Computed values

We ran r²SCAN on L12 ZnPt3 and found that its min. optical phonon freq. at Γ (imag. as negative) is 107.2 cm-1. We ran AM05 on Br2 Ca1 H4 Se2 (space group C2/m, #12) and found that its min. optical phonon freq. at Γ (imag. as negative) is -238.7 cm-1. We ran GGA-PBEsol on Ca1 O2 (space group C2/c, #15) (under biaxial strain of -3% in the (001) plane) and found that its min. optical phonon freq. at Γ (imag. as negative) is 171.6 cm-1, its lattice thermal conductivity (κxx + κyy + κzz)/3 at 300 K is 15.27 W/(m K) and its average lattice thermal conductivity of the isotopically pure crystal at 300 K is 15.48 W/(m K). When c-Zr3N4 (under biaxial strain of +2% in the (001) plane) is calculated with GGA-PBEsol, the min. optical phonon freq. at Γ (imag. as negative) is 127.1 cm-1.